Sc2CoAl4Si2 in I4/mmm | r²SCAN | colour CIELAB (L*) 74 | colour CIELAB (a*) 0.00 | colour CIELAB (b*) 1 | colour CIELAB (C*) 1
ScRh2B2 in I4/mmm | r²SCAN | colour CIELAB (L*) 80 | colour CIELAB (a*) -2 | colour CIELAB (b*) 6 | colour CIELAB (C*) 6